According to rVV10, sulfur substituting for nitrogen in C3N [Cmmm, no. 65] (12.5% S-doped) has a M_tot per cell of 0.944 μB and a max. atomic spin moment ms of 0.353 μB.